Crystal, System, Functional, Remark, Result
bare C54-TiSi₂(001) slab, "reaction C3H9Si* + H2O → C3H10Si + OH* at a full inhibitor layer of (dimethylamino)trimethylsilane (bound by SiMe3(NMe2) → SiC3H9* + C2H6N*; 1.3 per nm²), 1.57 nm² surface unit cell", optB88-vdW//r2SCAN+rVV10, r2SCAN+rVV10 missed its lab check on layers' densities and losses; the slab has a lower form, "activation barrier relative to the adsorbed state 0.53 eV; TS energy relative to separated reactants -0.10 eV; final-state energy with products adsorbed, relative to reactants at infinite separation -1.42 eV; ΔE_r for non-interacting reactants going to non-interacting products -0.67 eV; desorption energy of the gaseous by-product 0.75 eV"
clean (0001) facet of Ru, "reaction C4H10O3P* + H2O → BuPO3H2 + OH* at a full inhibitor layer of butylphosphonic acid (bound by BuPO3H2 → PC4H10O3* + ½ H2; 5.7 per nm²), 1.57 nm² surface unit cell", r2SCAN+rVV10, this method missed its lab check on layers' densities and losses; a higher saddle may lie on the way; a lower path may exist; includes a rearrangement of the surface, activation barrier relative to the adsorbed state 1.72 eV